Computed values

- amorphous InGaZnO4 of low density (4.75 g/cm³), Zn atom (bonded to 4 O; to 5 O without the defect; 2.51 Å from the defect) at an O vacancy holding one H (charge +1; as H on metal; the missing O was bonded to 1 In, 2 Ga and 1 Zn; nearest metals Ga at 1.9 Å, Ga at 2.2 Å, In at 2.3 Å, Zn at 2.5 Å and Ga at 3.0 Å): r2SCAN (remark: such values missed their lab check; a learned potential made the glass) quadrupole coupling C_Q of ⁶⁷Zn -21.9 MHz, field-gradient asymmetry η 0.55
- amorphous SiO₂ bearing 4.1 silicon-bound CH₃ groups per square nanometer, F atom (bonded to Si of the surface) of reacted atomic F (bonded to the surface, from which CH3 came loose), at a coverage of 0.69/nm²: HSE06 ΔSCF on r2SCAN+rVV10 geometries (remark: not checked against measurements; one small patch, and a learned potential made the glass; other products may be lower) core-level F 1s binding-energy shift (relative to F bonded to H in gaseous HF) -2.47 eV